Simulation summary

Calculations on Na2SrMgBi2 in Pmc21 (at 300 K) with r2SCAN+rVV10 yield a lattice thermal conductivity (a) of 1.0 W/(m K), a lattice thermal conductivity (b) of 0.61 W/(m K) and a lattice thermal conductivity (c) of 0.93 W/(m K). With r2SCAN+U, we obtain for CuNi3O4 in Cmmm (at 600 K) a lattice thermal conductivity (a) of 8.3 W/(m K), a lattice thermal conductivity (b) of 5.2 W/(m K) and a lattice thermal conductivity (c) of 9.5 W/(m K). With r2SCAN+rVV10, we obtain for ordered Cd0.5Zn0.5Se in Cm (at 300 K) a lattice thermal conductivity of 4.9 W/(m K), an isotopically pure lattice thermal conductivity of 5.0 W/(m K), a lattice thermal conductivity in 100 nm grains of 2.7 W/(m K), a lattice thermal diffusivity of 3.1 mm²/s, an isochoric heat capacity of 1.57 MJ/(m³ K) and a heat capacity weighted anharmonic linewidth percent of frequency of 2.0. With r2SCAN+rVV10, we obtain for Ba2GaGeN in P21/m (at 600 K) a lattice thermal conductivity (a) of 1.2 W/(m K), a lattice thermal conductivity (b) of 1.9 W/(m K) and a lattice thermal conductivity (c) of 1.0 W/(m K). Calculations on LiCa3OsO6 in R-3c (at 300 K) with r²SCAN yield a lattice thermal conductivity (a) of 2.7 W/(m K), a lattice thermal conductivity (b) of 2.7 W/(m K) and a lattice thermal conductivity (c) of 3.5 W/(m K). Calculations on niobium oxyphosphate in P4/n (at 600 K) with r²SCAN yield a lattice thermal conductivity of 4.7 W/(m K), an isotopically pure lattice thermal conductivity of 4.7 W/(m K), a lattice thermal conductivity in 100 nm grains of 3.9 W/(m K), a lattice thermal diffusivity of 1.6 mm²/s, an isochoric heat capacity of 2.96 MJ/(m³ K) and a heat capacity weighted anharmonic linewidth percent of frequency of 3.1. Calculations on MnGaTeO6 in C2/c (at 300 K) with r2SCAN+U yield a lattice thermal conductivity of 8.2 W/(m K), an isotopically pure lattice thermal conductivity of 8.3 W/(m K), a lattice thermal conductivity in 100 nm grains of 5.6 W/(m K), a lattice thermal diffusivity of 2.9 mm²/s, an isochoric heat capacity of 2.83 MJ/(m³ K) and a heat capacity weighted anharmonic linewidth percent of frequency of 1.4. With r²SCAN, we obtain for Al5As3S3 in Pmm2 (at 300 K) a lattice thermal conductivity of 22 W/(m K), an isotopically pure lattice thermal conductivity of 22 W/(m K), a lattice thermal conductivity in 100 nm grains of 8.9 W/(m K), a lattice thermal diffusivity of 14 mm²/s, an isochoric heat capacity of 1.56 MJ/(m³ K) and a heat capacity weighted anharmonic linewidth percent of frequency of 0.58.